We ran HSE06 on Al on the As site in ordered TaAs0.4P0.6 (P-6m2) (1 out of 6) and found that its density of states within about 0.4 eV of the Fermi level is 0.251 states/eV per atom.
When a neutral O vacancy in SrNbO3 (R-3c) (supercell of 40 atoms) is calculated with MS-B86bl, the density of states within about 0.4 eV of the Fermi level is 0.304 states/eV per atom.
We ran TASK on La8RuIrPt2 (P2/m) and found that its density of states within about 0.4 eV of the Fermi level is 0.820 states/eV per atom.
We ran BEEF-vdW on Ge on the Ga site in Ni2AuGa (P4/mmm) (1 out of 8) (remark: doubtful: the average over energy may be far from the value at the Fermi level itself, and can even change the other way) and found that its density of states within about 0.4 eV of the Fermi level is 0.446 states/eV per atom.
When Eu on the Sr site in SrCa3Mg (Pm-3m) (1 out of 6) is calculated with r²SCAN, the density of states within about 0.4 eV of the Fermi level is 0.999 states/eV per atom, the spin polarisation near the Fermi level is 7.70 %, the net spin moment of the cell is 5.322 μB and the largest spin moment on one atom is 6.721 μB.
When K substituting for La in LaAuSi (P-6m2) (1 in 8) is calculated with vdW-DF-cx, the density of states within about 0.4 eV of the Fermi level is 0.645 states/eV per atom.
When neutral antisite Nb on the Al sublattice (site 1 of 6) in Ta2NbNi3Al6 (Cm) (supercell of 36 atoms) is calculated with optPBE-vdW, the density of states within about 0.4 eV of the Fermi level is 0.668 states/eV per atom.
When Al on the Pt site (site 5 of 5) in TaPt14Cu (P4/mmm) (7.14% Al substitution) is calculated with GGA-PBEsol, the density of states within about 0.4 eV of the Fermi level is 0.840 states/eV per atom.
We ran GGA-PBEsol on Zr substituting for Hf (next to 1 C and 5 N) in Hf2Ti3CN4 (I4mm) (25% Zr) and found that its density of states within about 0.4 eV of the Fermi level is 0.352 states/eV per atom.
We ran LDA on a neutral Al-on-Cu antisite (next to 8 Al, 3 Cu and 3 Ni) in CoNi2Cu3Al6 (Cmmm) (24-atom cell) and found that its density of states within about 0.4 eV of the Fermi level is 0.287 states/eV per atom, its net spin moment of the cell is 0.000 μB and its largest spin moment on one atom is 0.001 μB.
We ran GGA-PBEsol on a neutral Y vacancy (site 2 of 2) in CaY2ZrP4 (P2/m) (supercell of 32 atoms) and found that its density of states within about 0.4 eV of the Fermi level is 0.388 states/eV per atom.
We ran r²SCAN on Pt on the Au site (next to 9 Au and 3 Zn) in Au3Zn (R-3m) (8.33% Pt substitution) (remark: doubtful) and found that its density of states within about 0.4 eV of the Fermi level is 0.332 states/eV per atom.
We ran HISS on La4GeAs2 (I-42d) and found that its density of states within about 0.4 eV of the Fermi level is 0.720 states/eV per atom.
We ran r²SCAN on Fe on the Cu site in NbIr2Cu (I4/mmm) (12.5% Fe substitution) and found that its density of states within about 0.4 eV of the Fermi level is 0.556 states/eV per atom, its spin polarisation near the Fermi level is -3.62 %, its net spin moment of the cell is 3.437 μB and its largest spin moment on one atom is 3.097 μB.
When As on the Se site in CuAl2Se4 (I-42m) (1 out of 20) is calculated with GGA-PBEsol, the density of states within about 0.4 eV of the Fermi level is 0.428 states/eV per atom.
We ran r²SCAN on MnPt8 (I4/mmm) and found that its density of states within about 0.4 eV of the Fermi level is 1.015 states/eV per atom, its spin polarisation near the Fermi level is 14.58 % and its largest spin moment on one atom is 4.122 μB.
We ran GGA-PBEsol on CoNi (R-3m) and found that its density of states within about 0.4 eV of the Fermi level is 1.205 states/eV per atom, its spin polarisation near the Fermi level is -59.15 % and its largest spin moment on one atom is 1.639 μB. When CoNi (Fm-3m) is measured, the ordered moment is 1.8 μB (for Co, neutron diffraction).
When Y on the In site (6-fold site) in Ni2In3 (P-3m1) (1 out of 18) is calculated with HSE06, the density of states within about 0.4 eV of the Fermi level is 0.270 states/eV per atom.
We ran HSE12s on Al on the Zn site (14-fold site) in PdNiZn5 (P4/mmm) (1 out of 20) and found that its density of states within about 0.4 eV of the Fermi level is 0.297 states/eV per atom.
When Sr4Pd5Zn3 (P-6m2) is calculated with r²SCAN, the density of states within about 0.4 eV of the Fermi level is 0.365 states/eV per atom.
We ran GGA-PBEsol on Sb on the P site (site 3 of 4) in AlB3P4 (R3m) (1 out of 16) and found that its density of states within about 0.4 eV of the Fermi level is 0.156 states/eV per atom.
When a neutral F interstitial in Rb2OsF6 (Fm-3m) (supercell of 36 atoms) is calculated with HSE06, the density of states within about 0.4 eV of the Fermi level is 0.029 states/eV per atom, the spin polarisation near the Fermi level is -99.85 %, the net spin moment of the cell is 7 μB and the largest spin moment on one atom is 1.226 μB.
We ran GGA-PBEsol on La6As3BiSb2 (C2/m) and found that its density of states within about 0.4 eV of the Fermi level is 0.195 states/eV per atom and its energy of mixing from La2AsBi and La2AsSb in the P4/mmm structure is -0.117 meV/atom.
We ran SOGGA on YRh3B2 (P6/mmm) and found that its density of states within about 0.4 eV of the Fermi level is 0.388 states/eV per atom.
When Zr on the Ir site in D019 MoIr3 (5.56% Zr substitution) is calculated with mBEEF, the density of states within about 0.4 eV of the Fermi level is 0.671 states/eV per atom.
When Hf6TiN7 (R-3) is calculated with r²SCAN (remark: doubtful), the density of states within about 0.4 eV of the Fermi level is 0.336 states/eV per atom.
When W substituting for Ta in Ti3Ta2NbRu6 (P-3m1) (1 in 8) is calculated with GGA-PBEsol, the density of states within about 0.4 eV of the Fermi level is 1.071 states/eV per atom.
We ran HSE03 on Sr3MgIn2 (P2/m) and found that its density of states within about 0.4 eV of the Fermi level is 0.611 states/eV per atom.
We ran LDA on a neutral Ga vacancy in ordered Sc3In0.5Ga0.5 (P4/mmm) (supercell of 32 atoms) (remark: doubtful: the average over energy may be far from the value at the Fermi level itself, and can even change the other way) and found that its density of states within about 0.4 eV of the Fermi level is 1.504 states/eV per atom.
We ran HSEsol on D024 TiPt3 (P6_3/mmc) and found that its density of states within about 0.4 eV of the Fermi level is 0.245 states/eV per atom.
We ran HSE06 on La6Al2NO (Fm-3m) and found that its density of states within about 0.4 eV of the Fermi level is 0.417 states/eV per atom.
When a neutral Pd vacancy in Ba4PtPdBr2 (P2/m) (32-atom cell) is calculated with HSE06, the density of states within about 0.4 eV of the Fermi level is 0.499 states/eV per atom.